compound, symmetry, functional, result
ZrCu2Sb, P63/mmc, r2SCAN meta-GGA, calculated energy gap 0.0 eV
Ir3GaB, R-3m, DFT (PBEsol), E_form -0.2 eV atom⁻¹